According to r2SCAN, BaNbO2(AsO4) in P21/c, monoclinic has a single-crystal elastic constant C11 of 63.0 GPa, a single-crystal elastic constant C12 of 54.0 GPa, a single-crystal elastic constant C13 of 47.7 GPa, a single-crystal elastic constant C22 of 160 GPa, a single-crystal elastic constant C23 of 50.8 GPa and a single-crystal elastic constant C33 of 110 GPa.
At the r2SCAN level, yttrium selenite in P63/m, hexagonal shows a single-crystal elastic constant C11 of 14.5 GPa, a single-crystal elastic constant C12 of 8.4 GPa, a single-crystal elastic constant C13 of 3.5 GPa, a single-crystal elastic constant C33 of 56.9 GPa and a single-crystal elastic constant C44 of 5.4 GPa.
At the r2SCAN level, Y3Rh3In2Sn in Amm2, orthorhombic shows a single-crystal elastic constant C11 of 126 GPa, a single-crystal elastic constant C12 of 95.2 GPa, a single-crystal elastic constant C13 of 93.8 GPa, a single-crystal elastic constant C22 of 144 GPa, a single-crystal elastic constant C23 of 97.6 GPa and a single-crystal elastic constant C33 of 139 GPa.
At the r²SCAN+rVV10 level, Cd3TeSe2 in Fdd2, orthorhombic shows a single-crystal elastic constant C44 of 21.0 GPa, a single-crystal elastic constant C55 of 21.0 GPa and a single-crystal elastic constant C66 of 7.9 GPa.
According to r2SCAN, ordered SrIn0.5Ga1.5 in Cm, monoclinic has a single-crystal elastic constant C46 of 2.5 GPa.
At the r2SCAN level, Ca2MgPt3Zn4 in P-4m2, tetragonal shows a single-crystal elastic constant C11 of 104 GPa, a single-crystal elastic constant C12 of 72.2 GPa, a single-crystal elastic constant C13 of 78.2 GPa, a single-crystal elastic constant C33 of 144 GPa, a single-crystal elastic constant C44 of 31.5 GPa and a single-crystal elastic constant C66 of 34.3 GPa.
According to r²SCAN+rVV10, C8H12CdN10O2 in Cc has a single-crystal elastic constant C11 of 14.7 GPa, a single-crystal elastic constant C12 of 19.2 GPa, a single-crystal elastic constant C13 of 11.2 GPa, a single-crystal elastic constant C22 of 67.4 GPa, a single-crystal elastic constant C23 of 21.8 GPa and a single-crystal elastic constant C33 of 22.8 GPa.
At the r²SCAN+rVV10 level, C5H8LiNO4 in P1, triclinic shows a single-crystal elastic constant C44 of 9.9 GPa, a single-crystal elastic constant C55 of 7.7 GPa, a single-crystal elastic constant C66 of 21.4 GPa, a single-crystal elastic constant C14 of -1.1 GPa, a single-crystal elastic constant C15 of -3.4 GPa and a single-crystal elastic constant C16 of 0.3 GPa.
At the r2SCAN level, Ba4PdZn3 in Pmm2 shows a single-crystal elastic constant C11 of 42.9 GPa, a single-crystal elastic constant C12 of 17.8 GPa, a single-crystal elastic constant C13 of 15.6 GPa, a single-crystal elastic constant C22 of 32.0 GPa, a single-crystal elastic constant C23 of 17.4 GPa and a single-crystal elastic constant C33 of 18.0 GPa.
At the r²SCAN+rVV10 level, CaLaY2Bi4 in P2/m, monoclinic shows a single-crystal elastic constant C11 of 78.5 GPa, a single-crystal elastic constant C12 of 31.2 GPa, a single-crystal elastic constant C13 of 43.0 GPa, a single-crystal elastic constant C22 of 78.5 GPa, a single-crystal elastic constant C23 of 44.2 GPa and a single-crystal elastic constant C33 of 68.1 GPa.
According to r2SCAN, AgBi2IrO6 in R3, rhombohedral has a single-crystal elastic constant C15 of -0.4 GPa.
At the r2SCAN level, Y2MgPt4Al3 in P-4m2, tetragonal shows a single-crystal elastic constant C11 of 156 GPa, a single-crystal elastic constant C12 of 119 GPa, a single-crystal elastic constant C13 of 114 GPa, a single-crystal elastic constant C33 of 171 GPa, a single-crystal elastic constant C44 of 48.5 GPa and a single-crystal elastic constant C66 of 53.0 GPa.
According to r²SCAN+rVV10, C13H20O2 in Cc, monoclinic has a single-crystal elastic constant C11 of 16.4 GPa, a single-crystal elastic constant C12 of 7.8 GPa, a single-crystal elastic constant C13 of 9.6 GPa, a single-crystal elastic constant C22 of 21.3 GPa, a single-crystal elastic constant C23 of 7.9 GPa and a single-crystal elastic constant C33 of 16.3 GPa.
According to r2SCAN, Ta10Nb in C2/m, monoclinic has a single-crystal elastic constant C44 of 70.0 GPa, a single-crystal elastic constant C55 of 65.5 GPa, a single-crystal elastic constant C66 of 68.1 GPa, a single-crystal elastic constant C15 of 4.6 GPa, a single-crystal elastic constant C25 of -0.3 GPa and a single-crystal elastic constant C35 of -4.3 GPa.
According to r2SCAN, Ca3Cu2Ge4 in C2/m, monoclinic has a single-crystal elastic constant C44 of 44.4 GPa, a single-crystal elastic constant C55 of 49.0 GPa, a single-crystal elastic constant C66 of 41.2 GPa, a single-crystal elastic constant C15 of -14.2 GPa, a single-crystal elastic constant C25 of -14.5 GPa and a single-crystal elastic constant C35 of -21.7 GPa.
At the r²SCAN+rVV10 level, Na2Mg(SO4)2·16H2O in P-1, triclinic shows a single-crystal elastic constant C45 of 2.6 GPa, a single-crystal elastic constant C46 of -0.3 GPa and a single-crystal elastic constant C56 of -0.9 GPa.
At the r²SCAN+rVV10 level, Y6CoBr10 in P-1 shows a single-crystal elastic constant C24 of 0.1 GPa, a single-crystal elastic constant C25 of -0.9 GPa, a single-crystal elastic constant C26 of -7.9 GPa, a single-crystal elastic constant C34 of -9.6 GPa, a single-crystal elastic constant C35 of -6.1 GPa and a single-crystal elastic constant C36 of 1.4 GPa.
At the r2SCAN level, Na2TiOS2 in P21/c, monoclinic shows a single-crystal elastic constant C44 of 18.6 GPa, a single-crystal elastic constant C55 of 20.0 GPa, a single-crystal elastic constant C66 of 14.3 GPa, a single-crystal elastic constant C15 of -2.2 GPa, a single-crystal elastic constant C25 of -2.2 GPa and a single-crystal elastic constant C35 of -10.1 GPa.
According to r2SCAN, VRh in P4/mmm, tetragonal has a single-crystal elastic constant C11 of 438 GPa, a single-crystal elastic constant C12 of 130 GPa, a single-crystal elastic constant C13 of 189 GPa, a single-crystal elastic constant C33 of 394 GPa, a single-crystal elastic constant C44 of 123 GPa and a single-crystal elastic constant C66 of 43.3 GPa.
At the r²SCAN+rVV10 level, SrPdTe in P-6m2, hexagonal shows a single-crystal elastic constant C11 of 125 GPa, a single-crystal elastic constant C12 of 75.5 GPa, a single-crystal elastic constant C13 of 26.8 GPa, a single-crystal elastic constant C33 of 83.1 GPa and a single-crystal elastic constant C44 of 24.1 GPa.
At the r²SCAN+rVV10 level, Ge2AsTe4 in C2/m shows a single-crystal elastic constant C46 of 7.0 GPa.
According to r2SCAN, Ni6Ga2B in Fm-3m has a single-crystal elastic constant C11 of 284 GPa, a single-crystal elastic constant C12 of 161 GPa and a single-crystal elastic constant C44 of 56.1 GPa.
At the r2SCAN level, Sr6Pt2N in P21/c shows a single-crystal elastic constant C11 of 52.5 GPa, a single-crystal elastic constant C12 of 23.8 GPa, a single-crystal elastic constant C13 of 19.3 GPa, a single-crystal elastic constant C22 of 56.8 GPa, a single-crystal elastic constant C23 of 28.9 GPa and a single-crystal elastic constant C33 of 41.5 GPa.
At the r2SCAN level, La6Sn2CO in Fm-3m shows a single-crystal elastic constant C11 of 133 GPa, a single-crystal elastic constant C12 of 38.2 GPa and a single-crystal elastic constant C44 of 36.1 GPa.